Simulation summary

Crystal & Space group & System & Method & Electron work function [eV] \\
\hline
Nb3Cr & #225 & (110) surface, t_film = 9.0 Å & HISS & 4.5 \\